At the r²SCAN+rVV10 with HSE06 band edges level, the Ga(010)/baddeleyite-type ZrO2(111) interface shows a ΦBn of 1.30 eV. According to r2SCAN, Sb_Ge at the Al(001)/Ge(001) interface (1.55×10¹⁴ per cm²) (remark: an idealized interface; this method failed its lab check) has a barrier height for electrons (ΦB,n) of 0.14 eV and a p-type SBH of 0.21 eV. According to r²SCAN+rVV10 with HSE06 band edges, Fm-3m ZrB12(100) on 4H SiC(11-20) (remark: this method failed a lab check: a barrier's change between two metals on one substrate) has a ΦBn of 1.60 eV and a ΦBp of 1.55 eV. At the r²SCAN+rVV10 with HSE06 band edges level, the Pm-3m YMg(110)/Cc Cu2GeSe3(010) contact (remark: this method failed a lab check: a barrier's change between two metals on one substrate) shows a ΦBn of -0.08 eV and a ΦBp of 0.56 eV. At the r²SCAN+rVV10 with HSE06 band edges level, the P4_2/mnm MoO2(101)/P4_12_12 TeO2(100) contact (remark: this method failed a lab check: a barrier's change between two metals on one substrate) shows a ΦBn of 1.42 eV and a ΦBp of 2.70 eV. According to r²SCAN with HSE06 band edges, YRh on InAlAs2(001) (remark: this method failed its lab check) has a ΦBn of 0.20 eV and a ΦBp of 1.16 eV. According to r²SCAN+rVV10 with HSE06 band edges, the C2/m Ni3Sn4(001)/Ia-3 Mg3P2(100) contact (remark: this method failed a lab check: a barrier's change between two metals on one substrate) has a ΦBn of 0.67 eV and a ΦBp of 1.56 eV. At the r²SCAN+rVV10 with HSE06 band edges level, monolayer antimonene on Ti(10-11) (remark: the sheet didn't stay whole; this method failed a lab check: a barrier's change between two contacts, against spectra) shows a ΦBn of 1.044 eV and a ΦBp of 0.425 eV. According to r²SCAN with hybrid band edges, amorphous Al0.6Nb0.4O1.9 on 4H-SiC (remark: a learned potential made the glass; this method failed a lab check: barrier for electrons) has a conduction band offset (barrier for electrons) of 0.015 eV. At the r²SCAN with hybrid band edges level, La0.8Mg0.2O1.02N0.25 in contact with GaN (remark: a learned potential made the glass; this method failed a lab check: barrier for electrons) shows a conduction band offset (barrier for electrons) of 0.914 eV. According to r²SCAN+rVV10 with HSE06 band edges, CuZn(110) on Sr-ended SrZrO3(101) (orthorhombic perovskite structure) has a ΦBn of 1.90 eV. According to r²SCAN+rVV10 with HSE06 band edges, ML GaS in contact with HfN(100) (remark: the sheet didn't stay whole; this method failed a lab check: a barrier's change between two contacts, against spectra) has a ΦBn of 0.501 eV and a ΦBp of 2.773 eV. According to HSE06, the contact of (111)-oriented TiC to the (0001) face of 4H-SiC (remark: the cell has a built-in field; an idealized interface; the same calculation in r2SCAN failed its lab check on Si and Ge) has a barrier height for electrons (ΦB,n) of 1.27 eV and a p-type SBH of 1.87 eV. At the r2SCAN level, interstitial chlorine at the interface between C49-TiSi2(010) and Si(001) (1.69×10¹⁴ per cm²) (remark: another sort of site lies lower; a lone dopant may differ; an idealized interface; this method failed its lab check) shows a barrier height for electrons (ΦB,n) of 0.58 eV and a p-type SBH of 0.20 eV. At the r²SCAN with HSE06 band edges level, HfRh on top of GaN(000-1) (remark: this method failed its lab check) shows a ΦBn of 0.99 eV and a ΦBp of 2.16 eV. At the r²SCAN+rVV10 with HSE06 band edges level, the R-3c Ti2O3(11-20)/R-3m KLuS2(10-11) contact (remark: this method failed a lab check: a barrier's change between two metals on one substrate) shows a ΦBn of 1.03 eV and a ΦBp of 2.25 eV. According to HSE06, Sb in place of Si at the interface of CoSi2(111) on Si(111), type B (1.95×10¹⁴ per cm²) (remark: a lone dopant may differ; an idealized interface; the same calculation in r2SCAN failed its lab check) has a barrier height for electrons (ΦB,n) of 0.32 eV and a p-type SBH of 0.84 eV. According to r²SCAN with HSE06 band edges, Ni3Si on top of Si(110), with P segregation (remark: this method failed its lab check) has a ΦBn of 0.32 eV and a ΦBp of 0.80 eV. According to r²SCAN with HSE06 band edges, ScNi2 on top of BP(001) (remark: this method failed its lab check) has a ΦBn of 1.05 eV and a ΦBp of 0.90 eV. According to r²SCAN with HSE06 band edges, RhTe on top of GaN(0001) (remark: this method failed its lab check) has a ΦBn of 0.15 eV and a ΦBp of 3.00 eV. According to r²SCAN+rVV10 with HSE06 band edges, the P-3m1 SiTe2(01-11)/I-42m Cu2CdSnS4(001) contact (remark: this method failed a lab check: a barrier's change between two metals on one substrate) has a ΦBn of 0.38 eV and a ΦBp of 0.69 eV. According to r²SCAN with hybrid band edges, Si0.8Ti0.2O1.71N0.19 in contact with GaN (remark: a learned potential made the glass; this method failed a lab check: barrier for electrons) has a conduction band offset (barrier for electrons) of 2.518 eV. At the r²SCAN+rVV10 with HSE06 band edges level, Fm-3m NbN(100) on Imm2 SrSi6N8(100) (remark: this method failed a lab check: a barrier's change between two metals on one substrate) shows a ΦBn of 2.31 eV and a ΦBp of 2.13 eV. At the r²SCAN with HSE06 band edges level, Zn on top of BeTe(110) (remark: this method failed a lab check: a barrier's change between two contacts on one III–V crystal; this method failed a lab check: a barrier's change between two nitrides or other such compounds on Si or Ge) shows a ΦBn of 1.59 eV and a ΦBp of 0.81 eV. According to r²SCAN with hybrid band edges, Y0.8Si0.2O1.6 in contact with GaN (remark: a learned potential made the glass; this method failed a lab check: barrier for electrons) has a conduction band offset (barrier for electrons) of 2.175 eV. At the r²SCAN with HSE06 band edges level, Gd3Si5 on top of Si(100), with La segregation (remark: this method failed its lab check; 4f levels left out) shows a ΦBn of 0.20 eV and a ΦBp of 0.92 eV. According to r²SCAN with HSE06 band edges, Nb3In on top of Ge(100) (remark: this method failed its lab check) has a ΦBn of 0.52 eV and a ΦBp of 0.13 eV. According to r²SCAN+rVV10 with HSE06 band edges, I41md TaP(001) on P21 HfZrO4(001) [ferroelectric hafnia (100)] (remark: this method failed a lab check: a barrier's change between two metals on one substrate) has a ΦBn of 1.79 eV and a ΦBp of 3.93 eV. According to r²SCAN with HSE06 band edges, NbPt2 on Si(111) (remark: this method failed its lab check) has a ΦBn of 0.74 eV and a ΦBp of 0.38 eV. According to r²SCAN with HSE06 band edges, Hf2Si on top of Si(100), with Ca segregation (remark: this method failed its lab check) has a ΦBn of 0.22 eV and a ΦBp of 0.89 eV. According to r²SCAN with hybrid band edges, Dy0.8Si0.2O1.6 in contact with SiGe (remark: a learned potential made the glass; this method failed its lab check; 4f levels left out) has a conduction band offset (barrier for electrons) of 2.216 eV and a valence band offset (barrier for holes) of 3.025 eV. According to r²SCAN+rVV10 with HSE06 band edges, the P4_12_12 Ti5Si4(001)/P2_1/c La2SiO5(010) contact (remark: this method failed a lab check: a barrier's change between two metals on one substrate) has a ΦBn of 1.85 eV and a ΦBp of 4.39 eV.